Computed values

Within optPBE-vdW, Zr$_{2}$RhNiCu$_{2}$In$_{2}$ [P-4m2] is found to have an average volume per atom of 16.8 Å^3/atom.